Simulation summary

rhombohedral GaAl₃SbAs₃ (R3m, #160), -3.6% uniaxial strain parallel to [11̄00]
functional: PET-OMAD-S (machine-learned potential)
mean atomic volume: 23.8 Å³ per atom

MgHg4O5 (I-4)
functional: DFT-HSE06
mean atomic volume: 16.3 Å³ per atom

SrCaAl4O8 (F-43m)
functional: DFT-PBEsol
mean atomic volume: 11.2 Å³ per atom

orthorhombic molybdenum triselenide (Imma, #74)
functional: HISS
mean atomic volume: 22.2 Å³ per atom